Computed values

Crystal & Case & Functional & Remark & Reaction barrier referenced to the separately adsorbed reactants [eV] \\
\hline
the reaction CH2C(C)CH2* + O* → CH2C(C)CH* + OH* on Ru(10-15) & - & r2SCAN+rVV10//rev-vdW-DF2 & the same calculation in rev-vdW-DF2 missed its lab check & 2.08 \\
the reaction Mo((CH3)3CN)2* + O* → Mo(CH3C(CH2)(CH3)N)((CH3)3CN)* + OH* on Mo(110) & - & r2SCAN+rVV10//rev-vdW-DF2 & the same calculation in rev-vdW-DF2 missed its lab check; a ligand is bound by another atom than usual & 1.40 \\
Langmuir–Hinshelwood reaction between H$_2$O* and Cl* giving HCl* and OH* on Mo/N-terminated beta-Mo$_2$N(001) & - & r2SCAN+rVV10//rev-vdW-DF2 & the same calculation in rev-vdW-DF2 missed its lab check; a lower minimum lies just before the saddle; the top lies below the separated reactants or products & 1.40 \\
Me-amd* + CH$_3$CH$_2$OH* → HMe-amd* + CH$_3$CH$_2$O* on the Cu(111) surface & HMe-amd: N,N'-dimethylacetamidine, Me-amd: N,N'-dimethylacetamidinate & optB88-vdW//rev-vdW-DF2 & the same calculation in rev-vdW-DF2 missed its lab check; the top lies below the separated reactants or products & -0.01 \\
reaction RhCl(CO)$_2$* + Si* → Rh(CO)$_2$* + SiCl* on the Rh(111) surface & - & r2SCAN+rVV10//rev-vdW-DF2 & the same calculation in rev-vdW-DF2 missed its lab check; the slab's lower magnetic state isn't used & 0.57 \\
the reaction ScCp2Cl* + Al(CH3)3* → ScCp2* + Al(CH3)3Cl* on Al/Sc-terminated Al3Sc(111) & - & rev-vdW-DF2 & this method missed its lab check; a lower path, on which other bonds change too, may exist; only an estimate, as no saddle converged & 0.62 \\
the reaction MoCp2* + H* → Mo(Cp)* + CpH* on Si-terminated tetragonal MoSi2(112) & - & r2SCAN+rVV10//rev-vdW-DF2 & the same calculation in rev-vdW-DF2 missed its lab check; the surface itself rearranges; the saddle is only one stage's, and another may be higher; DFT didn't follow the whole path & 1.31 \\
surface reaction SiCl(ads) + H(ads) → HCl(ads) + Si(ads) on Si-terminated PtSi(011) (lattice parameters b < a < c) & - & r2SCAN+rVV10//rev-vdW-DF2 & the same calculation in rev-vdW-DF2 missed its lab check & 2.03 \\
reaction Ni(Me-amd)2* + H* → Ni(Me-amd)* + HMe-amd* on Al/Ni-terminated NiAl(110) & HMe-amd: N,N'-dimethylacetamidine, Me-amd: N,N'-dimethylacetamidinate & r2SCAN+rVV10//rev-vdW-DF2 & the same calculation in rev-vdW-DF2 missed its lab check; the saddle is only one stage's, and another may be higher; DFT didn't follow the whole path & 1.25 \\
the reaction CH2CHCH* + O* → CHCHCH* + OH* on Ni(111) & - & optB88-vdW//rev-vdW-DF2 & the same calculation in rev-vdW-DF2 missed its lab check & 1.24 \\
surface step TiF$_2$* + H* ⟶ TiF* + HF* on C54-type TiSi$_2$(111) terminated by Si & - & rev-vdW-DF2 & this method missed its lab check; the saddle is only one stage's, and another may be higher; DFT didn't follow the whole path & 1.34 \\
reaction Ir(acac)(CO)2* + O* → Ir(CO)2* + CH3C(O)2CHC(CH3)O* on Ir(211) & acac: acetylacetonate & r2SCAN+rVV10//rev-vdW-DF2 & the same calculation in rev-vdW-DF2 missed its lab check; the saddle is only one stage's, and another may be higher; DFT didn't follow the whole path; the saddle is mainly another motion than the bond's breaking & 2.45 \\
reaction Al(CH$_3$)$_3$* + RhCl(CO)$_2$* → Al(CH$_3$)$_3$Cl* + Rh(CO)$_2$* on the Al/Rh-terminated RhAl(110) surface & - & r2SCAN+rVV10//rev-vdW-DF2 & the same calculation in rev-vdW-DF2 missed its lab check & 0.24 \\
reaction W(CH$_3$)F$_5$* + H* → WF$_5$* + CH$_4$* on the W(110) surface & - & optB88-vdW//rev-vdW-DF2 & the same calculation in rev-vdW-DF2 missed its lab check; only an estimate, as no saddle converged & 0.09 \\
Ta(NH$_2$)Br$_3$_ad + H_ad → Ta(NH$_2$)Br$_2$_ad + HBr_ad on TaN(10$\bar{1}$1) (ε phase, N-terminated) & - & optB88-vdW//rev-vdW-DF2 & the same calculation in rev-vdW-DF2 missed its lab check; the surface itself rearranges; only an estimate, as no saddle converged & 5.98 \\
Al(N(CH$_3$)$_2$)2(ad) + TiCl$_4$(ad) → Al(N(CH$_3$)$_2$)2Cl(ad) + TiCl$_3$(ad) on γ-TiAl(110) (Al-terminated) & - & rev-vdW-DF2 & this method missed its lab check; the program warned about an electronic state; close to its periodic image, so may depend on the cell's size; a lower minimum lies just before the saddle & 0.44 \\